Calculated properties

- Mg₂BeZn₃Te₆ (space group P3m1): MN15 calculated direct band gap 3.509 eV
- NaYSeTe (space group I2₁2₁2₁), under biaxial strain of +1.6% in the (001) plane: DFT-PBEsol calculated direct band gap 1.925 eV
- Cd4Zn3S6Se (space group R3m), at 4 GPa: r2SCAN+D3(BJ) calculated direct band gap 1.343 eV
- Al₃NPAs (space group P3m1), [11̄00] axis strained uniaxially by +1%: CAM-B3LYP calculated direct band gap 2.918 eV, E(ε) − E(0) 0.669 meV atom⁻¹, uniaxial stress σ (positive in tension) 1.032 GPa
- KScTe₂ (space group P6₃/mmc): HSEsol calculated direct band gap 2.213 eV, m_h* (harmonic average over directions) 0.325 m0, Hill-averaged shear modulus G_H 20.64 GPa, Young's modulus E in the Hill approximation 51.59 GPa, elastic stiffness coefficient c11 63.71 GPa, elastic stiffness coefficient c12 22.05 GPa
- CsSrH₂F (space group P4/mmm): hybrid DFT (HSE06) calculated direct band gap 3.790 eV
- Mg₂YSbO₆ (space group R3̄): hybrid DFT (HSE06) calculated direct band gap 5.779 eV, m_h* (harmonic average over directions) 1.909 m0
- Mg₆S₅Se (space group P3̄m1): hybrid DFT (HSE06) calculated direct band gap 3.907 eV, m_h* (harmonic average over directions) 0.503 m0